First-principles data

1. cubic Ag(111) on rhombohedral MgTiO3(0001): r2SCAN+rVV10 with HSE06 band edges (remark: this method failed a lab check: a barrier's change between two metals on one substrate) electron barrier 1.85 eV, hole barrier 3.42 eV
2. P63/mmc C(0001) on Cmcm Ca3VN3(010): r2SCAN+rVV10 with HSE06 band edges (remark: this method failed a lab check: a barrier's change between two metals on one substrate) electron barrier 1.39 eV, hole barrier 0.514 eV
3. Ir(001) in contact with LaOBr(001): r2SCAN+rVV10 with HSE06 band edges electron barrier 1.88 eV
4. hexagonal NbAu2(10-10) on trigonal SrMg2N2(10-11), lattice match 3: r2SCAN+rVV10 with HSE06 band edges (remark: this method failed a lab check: a barrier's change between two metals on one substrate) electron barrier 0.198 eV, hole barrier 2.75 eV
5. Fm-3m HfN(100) on I41/a CaMoO4(001): r2SCAN+rVV10 with HSE06 band edges (remark: this method failed a lab check: a barrier's change between two metals on one substrate) electron barrier 0.414 eV, hole barrier 4.41 eV
6. cubic Al(110) on orthorhombic Na2PtO2(001), lattice match 2: r2SCAN+rVV10 with HSE06 band edges (remark: this method failed a lab check: a barrier's change between two metals on one substrate) electron barrier 0.599 eV, hole barrier 2.59 eV
7. P42/mnm RuO2(101) on Pmc21 InGaN2(110) [wurtzite (10-10)]: r2SCAN+rVV10 with HSE06 band edges (remark: this method failed a lab check: a barrier's change between two metals on one substrate) electron barrier 0.689 eV, hole barrier 0.906 eV
8. tetragonal CoPt(100) on cubic CeO2(110): r2SCAN+rVV10 with HSE06 band edges (remark: this method failed a lab check: a barrier's change between two metals on one substrate) electron barrier 0.765 eV, hole barrier 2.71 eV